Computed values

According to DFT (PBEsol), Nb$_5$WC$_3$N$_3$ (P3m1) (-2.25% biaxial strain in the (10-10) plane) has a density of states within about 0.4 eV of the Fermi level of 0.366 states/eV per atom, an energy relative to the unstrained cell of 25.68 meV/atom and a mean in-plane stress, positive in tension of -17.23 GPa. According to rVV10, CdI2-type FeBr2 (P-3m1) (spins parallel) has a theoretical band gap of 0.0 eV. According to GLLB-SC, SeO$_2$Cl$_2$ (Fdd2) (at 2 GPa) (remark: doubtful) has a hole mass (harmonic mean over directions) of 3.256 m_e. According to MACE-MPA-0 (machine-learned potential), Fe3Ir (P63/mmc) (+1.5% biaxial strain in the (0001) plane) has a volume of 13 Å³/atom.